HSE06 ΔSCF on r²SCAN+rVV10 geometries predicts that a C atom (bonded to O and Co; C-O 1.14 Å, C-Co 1.78 Å) of intact adsorbed Co(CO)3(NO) on surface-hydroxylated m-HfO$_{2}$(-111) (2.3 OH_t and 2.3 OH_br per nm²) (coverage 0.76 per nm²) (remark: its lab check passed, but had no case like this; a bond of the surface opens; less sure, as electrons probably drifted into a level that the hole pulls down) has a core-level C 1s binding energy (from the vacuum level of the adsorbate-free surface, calibrated to one measured line) of 292.54 eV.
HSE06 ΔSCF on r²SCAN+rVV10 geometries gives a C atom (bonded to 3 H and C; one of 3 alike) of intact adsorbed dicobalt hexacarbonyl tert-butylacetylene on bare Ge(100), with buckled dimers (p(2×2)) (coverage 0.78 per nm²) (remark: its lab check passed, but had no case like this; partly dissociated, with a bond stretched by over 18%) a core-level C 1s binding energy (from the vacuum level of the adsorbate-free surface, calibrated to one measured line) of 288.84 eV.
PBEsol ΔSCF on r²SCAN+rVV10 geometries predicts that a C atom (in C5H5; bonded to H and 2 C, and to 2 Cu of the surface) of reacted MgCp2 (split into C5H5Mg (on Cu) and C5H5 (on Cu)) on clean Cu(100) surface (coverage 0.99 per nm²) (remark: its lab check passed, but had no case like this; other products may be lower) has a core-level C 1s binding energy (from the Fermi level, calibrated to one measured line) of 284.34 eV.
r²SCAN ΔSCF on r²SCAN+rVV10 geometries gives a C atom (in C5H4N; bonded to N and C, and to O of the surface) of reacted pyridine (split into C5H4N (on O and Pt) and H (on Pt)) on Pt(111)-(2×2) with 0.25 ML of O in fcc sites (coverage 0.94 per nm²) (remark: its lab check passed, but had no case like this; other products may be lower) a core-level C 1s binding energy (from the Fermi level, calibrated to one measured line) of 286.34 eV.
HSE06 ΔSCF on r²SCAN+rVV10 geometries gives a C atom (bonded to 2 C and N) of intact adsorbed aniline on OH-terminated α-Al$_{2}$O$_{3}$(0001) with terminal and bridging OH densities of 5.1 and 5.1 nm⁻², respectively (coverage 0.73 per nm²) (remark: at best metastable, as a reacted form is lower; a bond of the surface opens) a core-level C 1s binding energy (from the vacuum level of the adsorbate-free surface, calibrated to one measured line) of 292.35 eV.
r²SCAN ΔSCF on r²SCAN+rVV10 geometries gives a C atom (bonded to H and 2 C; one of 3 alike) of intact adsorbed pyridine on clean InP(110) (coverage 0.68 per nm²) (remark: its lab check passed, but had no case like this; less sure, as electrons probably drifted into a level that the hole pulls down) a core-level C 1s binding energy (from the vacuum level of the adsorbate-free surface, calibrated to one measured line) of 290.38 eV.
RPBE ΔSCF on r²SCAN+rVV10 geometries gives a C atom (bonded to H, 2 C and Mg, and to Ta of the surface; C-C 1.57 to 1.63 Å, C-Mg 2.20 Å, C-surface Ta 2.38 Å; one of 2 alike) of intact adsorbed MgCp2 on clean cubic TaN(100) in a distorted geometry (coverage 0.65 per nm²) (remark: its lab check passed, but had no case like this; the thin slab distorts; the surface is metastable, as it has a lower form; partly dissociated, with a bond stretched by over 18%; the slab is probably too thin, so it may be 0.4 eV off) a core-level C 1s binding energy (from the Fermi level, calibrated to one measured line) of 284.21 eV.
r²SCAN ΔSCF on r²SCAN+rVV10 geometries predicts that a C atom (bonded to 3 H and C; one of 2 alike) of intact adsorbed Ru(EtCp)2 on surface-hydroxylated m-ZrO$_{2}$(-111) (4.5 OH_br/nm²) (coverage 0.75 per nm²) (remark: its lab check passed, but had no case like this) has a core-level C 1s binding energy (from the vacuum level of the adsorbate-free surface, calibrated to one measured line) of 289.87 eV.
r²SCAN ΔSCF on r²SCAN+rVV10 geometries gives a C atom (bonded to N and 3 C; C-N 1.50 Å, C-C 1.52 to 1.53 Å) of intact adsorbed Mo(NtBu)2(NMe2)2 on clean Ru(0001) surface (coverage 0.63 per nm²) (remark: its lab check passed, but had no case like this; partly dissociated, with a bond stretched by over 18%) a core-level C 1s binding energy (from the Fermi level, calibrated to one measured line) of 285.62 eV.
PBEsol ΔSCF on r²SCAN+rVV10 geometries gives a C atom (in C3H8O2V; bonded to 3 H and C; one of 2 alike) of the adsorbed product of the step O-VO(OiPr)2* → O-VHO(OiPr)* + Me2C=O (earlier: VO(OiPr)3 binds at O-H and loses OiPr as iPrOH) on α-cristobalite SiO2(101) with 4.9 single silanols per nm² (coverage 0.61 per nm²) (remark: its lab check passed, but had no case like this; the product may have lower forms) a core-level C 1s binding energy (from the vacuum level of the adsorbate-free surface, calibrated to one measured line) of 290.25 eV.
HSE06 ΔSCF on r²SCAN+rVV10 geometries predicts that a C atom (in C2H6, which has no bond to the surface; bonded to 3 H and C; one of 2 alike) of reacted InMe3 (split into CH3ClIn (with Cl from the slab, on Si) and C2H6 (with no bond to the surface)) on (100)-oriented Si$_{0.5}$Ge$_{0.5}$ in the 2×1 dimer reconstruction with one chemisorbed Cl at every dimer atom (coverage 0.82 per nm²) (remark: its lab check passed, but had no case like this; one random arrangement of the alloy; other products may be lower) has a core-level C 1s binding energy (from the vacuum level of the adsorbate-free surface, calibrated to one measured line) of 289.71 eV.
r²SCAN ΔSCF on r²SCAN+rVV10 geometries gives a C atom (bonded to 3 H and In; one of 3 alike) of intact adsorbed InMe3 on CoSi$_{2}$(111) without adsorbates, its outer trilayer consisting of one Co plane between two Si planes (coverage 0.91 per nm²) (remark: its lab check passed, but had no case like this; at best metastable, as a reacted form is lower) a core-level C 1s binding energy (from the Fermi level, calibrated to one measured line) of 281.83 eV.
r²SCAN ΔSCF on r²SCAN+rVV10 geometries predicts that a C atom (in C6H18N3Zr; bonded to 3 H and N; one of 6 alike) of the adsorbed product of the step O-H* + Zr(NMe2)4 → O-Zr(NMe2)3* + HNMe2 on hydroxylated wurtzite ZnO(10-10) slab with surface densities of 3.0 terminal OH, 3.0 bridging OH and 3.0 H$_{2}$O per nm² (coverage 0.75 per nm²) (remark: its lab check passed, but had no case like this; the product may have lower forms) has a core-level C 1s binding energy (from the vacuum level of the adsorbate-free surface, calibrated to one measured line) of 289.96 eV.
PBEsol ΔSCF on r²SCAN+rVV10 geometries predicts that a C atom (in C5H7O2; bonded to O and 2 C; one of 2 alike) of reacted acetylacetone (enol) (split into C5H7O2 (on Sn) and H (on O)) on bare (110) surface of rutile SnO$_{2}$ (coverage 0.78 per nm²) (remark: its lab check passed, but had no case like this; other products may be lower; less sure, as electrons probably drifted into a level that the hole pulls down) has a core-level C 1s binding energy (from the vacuum level of the adsorbate-free surface, calibrated to one measured line) of 292.71 eV.
HSE06 ΔSCF on r²SCAN+rVV10 geometries predicts that a C atom (bonded to H, N and 2 C; one of 2 alike) of intact adsorbed SiH3(NiPr2) on bare β-Si3N4(0001) (coverage 0.67 per nm²) (remark: its lab check passed, but had no case like this; the surface is metastable, as it has a lower form; at best metastable, as a reacted form is lower) has a core-level C 1s binding energy (from the vacuum level of the adsorbate-free surface, calibrated to one measured line) of 292.27 eV.
r²SCAN ΔSCF on r²SCAN+rVV10 geometries predicts that a C atom (in C5H7O2, which has no bond to the surface; bonded to 3 H and C; one of 2 alike) of reacted acetylacetone (enol) (split into C5H7O2 (with no bond to the surface) and H (on O)) on hydroxylated (111)-oriented MgO slab with 13.1 bridged OH groups per nm² (coverage 1.09 per nm²) (remark: other products may be lower) has a core-level C 1s binding energy (from the vacuum level of the adsorbate-free surface, calibrated to one measured line) of 288.65 eV.